First-principles data

compound  space group  case  theory  remark  distance from Sr to As (the 3 nearest As among the neighbors of Sr and of its starting site) [Å]  stretching force constant between Sr and As (the 3 nearest As among the neighbors of Sr and of its starting site) [eV/Å²]  distance from Sr to As (the 4th nearest As among the neighbors of Sr and of its starting site) [Å]  stretching force constant between Sr and As (the 4th nearest As among the neighbors of Sr and of its starting site) [eV/Å²]
zinc blende gallium arsenide  F-43m  Sr_Ga center, charge state -1, Sr relaxed off-center  HSE06 hybrid DFT  from a small supercell, whose images affect the defect strongly  2.88  5.1  2.90  5.3